Compound  Space group  Case  experimental value  Functional  Remark  Result
Sc<sub>2</sub>AlSi  Amm2, no. 38  -  -  r2SCAN  -  ρ(300 K) for 8 nm × 8 nm wire (r2SCAN, SOC-corrected where applicable) 20.0 uOhm cm; electron Drude lifetime τ<sub>D</sub> at T = 300 K from r2SCAN, with spin–orbit correction if any 16.7 fs; phonon-limited electrical resistivity at 77 K from the Ziman formula 2.84 uOhm cm; plasma frequency ω<sub>p</sub> (r²SCAN, with any spin-orbit correction) 3.35 eV; relative increase in electron-phonon resistivity with temperature at 300 K in r²SCAN (spin-orbit correction included, if any) 0.392 % per K; ratio of worst-direction to best-direction resistivity in r2SCAN, after any SOC correction 5.74
Be5Te3Se2  I-4m2  -  -  DD-r2SCANH with spin-orbit coupling  -  calculated band-gap energy 2.8 eV
AgSn<sub>4</sub>(130)  Ccce, no. 68  -  -  r2SCAN  -  specific surface energy 0.4 J m-2
TaW<sub>3</sub>  Immm, no. 71  -  -  Eliashberg theory (on r2SCAN's linear response, with PBEsol's spin-orbit correction)  -  electronic heat capacity coefficient calculated with r2SCAN, after any correction for spin-orbit interaction 4.01 mJ/(mol K²); T<sub>c</sub> (anisotropic Eliashberg, r2SCAN, any SOC correction included) 0.0 K; EPC constant λ (r2SCAN, SOC-corrected where applicable) 0.18; r2SCAN-based isotropic Migdal–Eliashberg critical temperature corrected for spin-orbit interaction where applicable 0.0 K; product λ⟨ω²⟩ of EPC constant and mean square phonon frequency 71 meV²; Allen-Dynes logarithmic average frequency ω<sub>ln</sub> (r2SCAN, any SOC correction included) 18.2 meV
Cu<sub>3</sub>ScS<sub>3</sub>  R-3, no. 148  -  -  r2SCAN  -  V/N 16 A^3/atom
ZrSn<sub>2</sub>O<sub>6</sub>  P-31m, no. 162  -  -  r2SCAN+rVV10  -  elastic shear modulus 102 GPa; tensile modulus 263 GPa
NaBaY(BO<sub>3</sub>)<sub>2</sub>(0001)  R-3, no. 148  -  -  r2SCAN  may be polar  specific surface energy 0.8 J m-2
AgZn2InTe4  I-42m  -  -  TASK  -  calculated E<sub>g</sub>^dir − E<sub>g</sub> (TASK) 0.00 eV
ordered ScSe<sub>0.2</sub>S<sub>0.8</sub>  R-3m, no. 166  -  -  linear response in r2SCAN  -  EPC constant λ (r2SCAN, SOC-corrected where applicable) 0.84
Ti<sub>2</sub>CuSi<sub>4</sub>  Cmcm, no. 63  -  -  r2SCAN  -  plasma energy ħω_p (r2SCAN) 2.89 eV; electrical resistivity of a square nanowire 8 nm wide at 300 K (r2SCAN) 42.6 uOhm cm; phonon contribution to the resistivity at 77 K (Ziman formula, r2SCAN meta-GGA) 1.98 uOhm cm; r2SCAN Drude scattering time τ at 300 K 19.3 fs; temperature coefficient of resistivity (TCR) due to electron-phonon scattering at 300 K, calculated with r2SCAN 0.429 % per K; r2SCAN electrical resistivity anisotropy ratio (max/min) 4.00
CsCuSe<sub>2</sub>  P2<sub>1</sub>/c, no. 14  -  -  r2SCAN  -  V/N 29 A^3/atom
TaAs<sub>6</sub>O<sub>12</sub>  R-3, no. 148  -  -  r2SCAN, with independent particles  -  k<sub>film</sub>(365 nm) 0.04; film RI at 365 nm 2.06
PrPd2Ga3  P6/mmm  -  -  r2SCAN  -  mass density 8.64 g/cm³; E<sub>hull</sub> (compound itself excluded from the hull) 19 meV atom⁻¹; DOS at the Fermi level 0.36 per eV per atom
RbNdTe4  P4/nbm  -  -  r2SCAN  -  bulk elastic modulus 27 GPa
BiInS  C2/m, no. 12  -  -  vdW-DF-cx  -  V/N 28 A^3/atom
Ga<sub>5</sub>As<sub>3</sub>S<sub>3</sub>(010)  Pmm2, no. 25  -  -  r2SCAN+rVV10  -  specific surface energy 0.8 J m-2
RbBiO<sub>2</sub>  C2/c, no. 15  -  -  r2SCAN  -  pressure coefficient dν/dP of the highest optical mode at Γ -2.69 cm⁻¹ per GPa; Grüneisen parameter γ of the highest Γ-point mode -0.11; pressure slope dν/dP of the highest-wavenumber Raman band -1.83 cm⁻¹ per GPa; lowest Grüneisen coefficient of Brillouin-zone-centre vibrations with frequencies exceeding 50 cm⁻¹ -0.16; bulk modulus B under hydrostatic conditions 22 GPa; maximum zone-center phonon frequency without the nonanalytic correction 554 cm^-1
Nb<sub>4</sub>GaC<sub>2</sub>  Cmcm, no. 63  -  -  r2SCAN  -  ρ(300 K) for 8 nm × 8 nm wire (r2SCAN, SOC-corrected where applicable) 49.7 uOhm cm; Drude relaxation time at 300 K 10.2 fs; phonon-limited resistivity at 77 K from the Ziman formula (r2SCAN, including any spin-orbit correction) 5.20 uOhm cm; plasma energy ħω_p (r2SCAN) 3.28 eV; relative increase in electron-phonon resistivity with temperature at 300 K in r²SCAN (spin-orbit correction included, if any) 0.407 % per K; ratio of worst-direction to best-direction resistivity in r2SCAN, after any SOC correction 2.16
Ni<sub>3</sub>Rh<sub>5</sub>  Cmmm, no. 65  -  -  PBEsol  -  V/N 12 A^3/atom
MnAu4  I4/m  -  density 16.7 g/cm³ (ordered tetragonal)  r2SCAN  -  mass density 16.42 g/cm³; E<sub>hull</sub> (compound itself excluded from the hull) -14 meV atom⁻¹; atomization energy per atom 3.56 eV/atom; DOS at the Fermi level 0.29 per eV per atom
ordered Mg<sub>0.2</sub>Zn<sub>0.8</sub>Te  I-4, no. 82  temperature: 300  -  HSE06  -  phonon thermal conductivity in the direction of highest conductivity at 300 K from HSE06 Boltzmann transport calculations 13.95 W/m-K; average lattice thermal conductivity without isotope scattering at 300 K from the Boltzmann transport equation using HSE06 14.34 W/m-K; relative contribution of four-phonon processes to the scattering of heat-carrying modes at 300 K, from the Boltzmann transport equation with HSE06 19.2 %; Λ<sub>50</sub> at 300 K (phonon BTE, HSE06) 517.7 nm; aa component of the lattice thermal conductivity tensor at 300 K (phonon Boltzmann equation, DFT-HSE06) 13.95 W/m-K; lattice thermal conductivity along the b axis at 300 K from the Boltzmann transport equation with HSE06 13.95 W/m-K
K3ThF7  Cm  -  -  r2SCAN  -  V/N 20 A^3/atom
C14 Nb<sub>2</sub>Co<sub>3</sub>Si  -  -  -  r2SCAN  -  bulk elastic modulus 211 GPa
RhCuGa<sub>2</sub>  Cmme, no. 67  -  -  r2SCAN  -  ρ<sub>ph</sub>(300 K) along the best-conducting direction (r2SCAN, SOC-corrected where applicable) 19.81 uOhm cm
romarchite (tin monoxide)  -  -  density 6.45 g/cm³ (tP4), cohesive energy 837.1 kJ/mol (standard enthalpy of atomisation at 298 K)  r2SCAN+rVV10  -  mass density 6.52 g/cm³; atomization energy per atom 4.58 eV/atom; DOS at the Fermi level 0.02 per eV per atom
CaPr<sub>2</sub>Sn<sub>2</sub>(221)  P4/mbm, no. 127  -  -  r2SCAN  -  specific surface energy 1.0 J m-2
gamma-TiCu  P4/nmm  (102) surface  -  r2SCAN  -  electron work function 4.2 eV
ScInS<sub>3</sub>  Fddd, no. 70  temperature: 300  -  Boltzmann equation in PET-MAD, on a structure that the potential relaxed and DFT didn't  -  isotropic average of the lattice thermal conductivity κ<sub>l</sub> at 300 K from MLP-based BTE calculations 1.24 W/m-K; highest principal lattice thermal conductivity at 300 K from the Peierls–Boltzmann equation with a machine-learned force field 1.44 W/m-K; smallest eigenvalue of κ<sub>lat</sub> (ML potential, phonon BTE, T = 300 K) 0.97 W/m-K; max-to-min anisotropy ratio of the phonon thermal conductivity at 300 K from BTE calculations with a machine-learned force field 1.49; mean lattice contribution to the thermal conductivity at 300 K with all elements monoisotopic (Boltzmann equation, machine-learnt potential) 1.24 W/m-K; phonon ⟨Γ/ω⟩ at 300 K (MLIP, BTE) 5.45 %
KTP-type CsTiO(AsO<sub>4</sub>)  -  -  -  MPB, on r2SCAN with the gap of HSE06  -  short-wavelength limit of anomalous group-velocity dispersion in a waveguide 733 nm
Cu3SeBr2  Imm2  -  -  r2SCAN  -  V/N 22 A^3/atom
monoclinic Cu2SiS3  Cc  -  thermal conductivity 1.2 W/(m K) (low-temperature allotrope, polycrystal, 298 K)  Boltzmann equation in r2SCAN  -  off-diagonal fraction κ<sub>OD</sub>/κ<sub>L</sub> at 300 K (BTE, r2SCAN) 3.42 %; r2SCAN Boltzmann-transport lattice thermal conductivity anisotropy (highest/lowest direction) at 300 K 1.20; r2SCAN BTE phonon thermal conductivity κ<sub>ph</sub> in the direction of poorest heat conduction at 300 K 4.23 W/m-K; average phonon broadening relative to mode frequency at 300 K from the BTE with the r2SCAN functional 3.80 %; average κ<sub>L</sub> (r2SCAN, 300 K) 4.54 W/m-K
monoclinic barium bismuthate  C2/m, no. 12  -  BaBiO3 (orthorhombic): density 7.88 g/cm³  r2SCAN+rVV10  -  mass density 7.97 g/cm³; E<sub>hull</sub> (compound itself excluded from the hull) -23 meV atom⁻¹; atomization energy per atom 4.71 eV/atom